{"formula": "tetragonal CuAlS2(110) on a tetragonal CuGaS2(110) substrate", "xc": "r2SCAN+rVV10", "work of separation [J/m²]": 1.49, "shortest distance across [Å]": 2.26, "interface dipole [eV]": 0.0873}
{"formula": "tetragonal HfSiO4(110) on an orthorhombic AlGaN2(100) [wurtzite (11-20)] substrate", "xc": "r2SCAN+rVV10", "work of separation [J/m²]": 1.11, "shortest distance across [Å]": 1.73, "interface dipole [eV]": 0.378}
{"formula": "cubic Ni(100) on a cubic LiF(100) substrate", "xc": "r2SCAN+rVV10", "remark": "this method failed a lab check: work of separation", "work of separation [J/m²]": 0.432}
{"formula": "cubic LiBr(110) on a cubic GaN(110) substrate", "xc": "r2SCAN+rVV10", "work of separation [J/m²]": 0.777, "shortest distance across [Å]": 1.96, "interface dipole [eV]": -0.404}
{"formula": "tetragonal IrO2(101) on an orthorhombic Bi2TeO6(110) substrate", "xc": "r2SCAN+rVV10", "remark": "this method failed a lab check: work of separation", "work of separation [J/m²]": 1.55}
{"formula": "cubic Al(110) on a tetragonal Cr5B3(101) substrate", "xc": "r2SCAN+rVV10", "work of separation [J/m²]": 3.83, "shortest distance across [Å]": 2.16, "contact potential [eV]": -0.712}
{"formula": "cubic RbCl(100) on a cubic LuN(100) substrate, lattice match 2", "xc": "r2SCAN+rVV10", "work of separation [J/m²]": 0.317, "shortest distance across [Å]": 3.10, "interface dipole [eV]": -0.972}
{"formula": "Fm-3m Al(100) on Pnma SrSnO3(010)", "xc": "r2SCAN+rVV10", "remark": "this method failed a lab check: work of separation", "work of separation [J/m²]": 2.38}
{"formula": "cubic NaCl(100) on a tetragonal SrZnF4(001) substrate", "xc": "r2SCAN+rVV10", "work of separation [J/m²]": 0.669, "shortest distance across [Å]": 2.19, "interface dipole [eV]": -0.553}
{"formula": "cubic ZnSe(110) on a cubic CdTe(110) substrate", "xc": "r2SCAN+rVV10", "work of separation [J/m²]": 0.149, "shortest distance across [Å]": 2.74, "interface dipole [eV]": 0.238}
{"formula": "cubic CdSe(100) on a cubic KZnF3(100) substrate", "xc": "r2SCAN+rVV10", "work of separation [J/m²]": 0.553, "shortest distance across [Å]": 2.35, "interface dipole [eV]": 0.444}
{"formula": "trigonal Ti6O(0001) on a cubic Li3Sb(110) substrate, lattice match 2", "xc": "r2SCAN+rVV10", "remark": "this method failed a lab check: work of separation", "work of separation [J/m²]": 1.93}
{"formula": "R-3c Al2O3(01-12) on P63mc AlN(10-10)", "xc": "r2SCAN+rVV10", "work of separation [J/m²]": 1.60, "shortest distance across [Å]": 1.85, "interface dipole [eV]": -0.115}
{"formula": "cubic CdTe(110) on a cubic SiC2N4(110) substrate", "xc": "r2SCAN+rVV10", "work of separation [J/m²]": 0.301, "shortest distance across [Å]": 2.24, "interface dipole [eV]": -0.00365}
{"formula": "Fm-3m ScN(100) on P63mc AlN(10-10)", "xc": "r2SCAN+rVV10", "work of separation [J/m²]": 1.81, "shortest distance across [Å]": 1.98, "interface dipole [eV]": -0.704}
{"formula": "cubic Ba3SnO(111) on a hexagonal V2AlC(0001) substrate", "xc": "r2SCAN+rVV10", "work of separation [J/m²]": 2.29, "shortest distance across [Å]": 2.88, "contact potential [eV]": -2.31}
{"formula": "P-6m2 WC(10-11) on Pnma Ir2Si(001)", "xc": "r2SCAN+rVV10", "work of separation [J/m²]": 4.72, "shortest distance across [Å]": 2.14, "contact potential [eV]": -0.918}
{"formula": "tetragonal Sn(101) on a cubic TbHg(110) substrate", "xc": "r2SCAN+rVV10", "work of separation [J/m²]": 1.85, "shortest distance across [Å]": 2.83, "contact potential [eV]": 0.633}
{"formula": "cubic CaS(100) on a tetragonal Ba2CaWO6(001) substrate", "xc": "r2SCAN+rVV10", "work of separation [J/m²]": 1.29, "shortest distance across [Å]": 2.26, "interface dipole [eV]": 1.94}
{"formula": "cubic TiN(100) on a cubic Rb2Te(111) substrate, lattice match 2", "xc": "r2SCAN+rVV10", "remark": "this method failed a lab check: work of separation", "work of separation [J/m²]": 0.292}
{"formula": "rhombohedral MoS2(0001) on a hexagonal AgAlO2(10-10) substrate", "xc": "r2SCAN+rVV10", "work of separation [J/m²]": 0.422, "shortest distance across [Å]": 2.97, "interface dipole [eV]": 0.0430}
{"formula": "hexagonal Zr3Al3C5(0001) on a cubic BAs(111)B substrate", "xc": "r2SCAN+rVV10", "remark": "this method failed a lab check: work of separation", "work of separation [J/m²]": 2.73}
{"formula": "orthorhombic LaYO3(100) on a rhombohedral KErS2(10-14) substrate", "xc": "r2SCAN+rVV10", "work of separation [J/m²]": 1.00, "shortest distance across [Å]": 2.13, "interface dipole [eV]": -0.127}
{"formula": "orthorhombic Pt2Ge3(201) on a cubic Cu(110) substrate, lattice match 4", "xc": "r2SCAN+rVV10", "work of separation [J/m²]": 2.75, "shortest distance across [Å]": 2.24, "contact potential [eV]": 0.313}
{"formula": "cubic CuAu3(110) on a cubic Fe3Si(110) substrate", "xc": "r2SCAN+rVV10", "work of separation [J/m²]": 3.03, "shortest distance across [Å]": 2.58, "contact potential [eV]": 0.303}
{"formula": "tetragonal SnO2(101) on a rhombohedral Ba3V2O8(0001) substrate, lattice match 2", "xc": "r2SCAN+rVV10", "work of separation [J/m²]": 0.515, "shortest distance across [Å]": 2.85, "interface dipole [eV]": 1.16}
{"formula": "cubic RbF(100) on a monoclinic Al2O3(100) substrate", "xc": "r2SCAN+rVV10", "work of separation [J/m²]": 0.637, "shortest distance across [Å]": 1.88, "interface dipole [eV]": -2.82}
{"formula": "Fm-3m MgSe(100) on Ibam SiS2(110)", "xc": "r2SCAN+rVV10", "work of separation [J/m²]": 0.289, "shortest distance across [Å]": 2.87, "interface dipole [eV]": 0.775}
{"formula": "tetragonal MnPd(110) on a tetragonal CuAl2(110) substrate", "xc": "r2SCAN+rVV10", "work of separation [J/m²]": 2.91, "shortest distance across [Å]": 2.47, "contact potential [eV]": -0.361}
{"formula": "Fm-3m NaI(100) on P-3m1 CaCd2Sb2(10-11)", "xc": "r2SCAN+rVV10", "work of separation [J/m²]": 0.331, "shortest distance across [Å]": 3.15, "interface dipole [eV]": -0.563}
{"formula": "cubic KF(100) on an orthorhombic AlGaN2(010) [wurtzite (10-10)] substrate, lattice match 2", "xc": "r2SCAN+rVV10", "work of separation [J/m²]": 0.657, "shortest distance across [Å]": 2.00, "interface dipole [eV]": -2.92}
{"formula": "monoclinic MoTe2(001) on a tetragonal Ba2ZnN2(101) substrate", "xc": "r2SCAN+rVV10", "remark": "this method failed a lab check: work of separation", "work of separation [J/m²]": 0.562}